formula	space group	system	method	remark	mean electron effective mass [electron masses]
HfSnS$_{2}$Se$_{2}$	P-3m1, no. 164	-	vdW-DF-cx	doubtful: the gap is so narrow that the bands may be inverted	0.39
ScCsH₂P₂O₈	P2₁/c	under uniaxial strain of +4.5% in the [100] direction	vdW-DF-C09	doubtful: the result may have an error that comes from the set-up or the analysis	2.99
MgCd$_{4}$S$_{2}$Se$_{3}$	R3m, no. 160	-	MGGAC	-	0.19
TeSeO$_{4}$	C2, no. 5	-	rev-vdW-DF2	-	0.47
Al$_{2}$B$_{2}$P$_{3}$Sb	R3m, no. 160	-	v2-sregTM	-	0.37
1T-PtS$_{2}$	-	shear strain of +2.25% between the [11-20] and [0001] directions	r²SCAN	doubtful	0.30
Zn2GaBiO6	R3	-	PBEsol	doubtful: the gap is so narrow that the bands may be inverted	0.16
C6H17BiN2O5	P-1	-	PBEsol+D3(BJ)	-	1.79
SrMgO$_{4}$	C2, no. 5	-	PBEsol	-	1.33
ScGaBr$_{6}$	Fm-3m, no. 225	-	MS2	-	0.24
MgHgZn$_{2}$TeSe$_{3}$	Cm, no. 8	+1.5% isotropic strain within the (001) plane	PBEsol	-	0.08
ordered Si$_{0.5}$Ge$_{0.5}$C	P3m1, no. 156	pressure: 2 GPa	MS0	-	0.39
RbBe$_{4}$As$_{2}$P	C2/m, no. 12	-	r²SCAN	-	0.35
In$_{2}$Y$_{2}$B$_{3}$N$_{7}$	Imm2, no. 44	-	r²SCAN	-	0.36
Au$_{3}$NbSe$_{3}$Te	R3m, no. 160	-	LDA	-	0.21
CdZn$_{4}$Se$_{3}$Te$_{2}$	Cm, no. 8	-0.8% isotropic strain within the (001) plane	HSE06	-	0.12
ZrTiNi$_{2}$Si$_{2}$	P-4m2, no. 115	-	WC	doubtful	0.73
ordered Mg$_{0.25}$Cd$_{0.75}$Te	P-4m2, no. 115	-	TASK	-	0.17
C$_{26}$H$_{8}$Br$_{2}$F$_{14}$N$_{2}$O$_{4}$	P-1, no. 2	-	r²SCAN+D4	doubtful	3.77
Cd$_{3}$Hg$_{2}$S$_{4}$Se	I-4m2, no. 119	-	r²SCAN	-	0.07
ordered W$_{0.75}$Mo$_{0.25}$S$_{2}$	Imm2, no. 44	-3% isotropic strain within the (010) plane	LDA	doubtful	0.48
Pb2STe	R3m	+1% biaxial strain in the (0001) plane, other dimensions held	r²SCAN	doubtful	0.19
Sb$_{4}$TeSe$_{3}$Cl$_{4}$	P3m1, no. 156	-2.4% isotropic strain within the (0001) plane	BEEF-vdW	-	0.26
KAsSeTe	R3m	-	LDA	-	0.12
C$_{10}$H$_{4}$N$_{2}$S$_{2}$	P-1, no. 2	pressure: 2 GPa	HSE06+D3(BJ)	-	1.76
Sr$_{2}$TaNO$_{3}$	Immm, no. 71	pressure: 2 GPa	PBEsol	doubtful	0.23
Tl$_{2}$O	R-3m, no. 166	uniaxial strain ∥ [11-20]: +1.5%, transverse dimensions constant	r²SCAN+D3(BJ)	doubtful	0.18
Se	C2/c, no. 15	pressure: 4 GPa	rev-vdW-DF2	-	0.20
ZnAt$_{2}$	P6$_{3}$mc, no. 186	-	GAM	doubtful	0.10
CsCl-type CsBr	-	-	vdW-DF2	-	0.32
C$_{8}$H$_{8}$Br$_{4}$	P2$_{1}$/c, no. 14	+0.75% isotropic strain within the (001) plane	rVV10	doubtful	2.29
Be$_{3}$HgS$_{4}$	P-43m, no. 215	-	HSE06	-	0.23